Simulation summary

Rb2CaBr2I2 (I4/mmm); GGA-PBEsol; cell volume per atom: 41 A^3/atom
Sn4S7Se (R3m), at 1.5 GPa; LDA; calculated bandgap energy: 0.8 eV
monoclinic Zr3Ti6CN2 (C2/m), +2.4% equibiaxial strain in (001), other strain components zero; r²SCAN; average nearest-neighbor distance: 2.149 angstrom; shortest bond length from C to its first coordination sphere: 2.099 angstrom; longest center-to-vertex distance in the C coordination polyhedron: 2.369 angstrom
orthorhombic ordered RuCuZn1.5Cd0.5 (Fmmm), -1% biaxial strain parallel to (001); AM05; cell volume per atom: 13 A^3/atom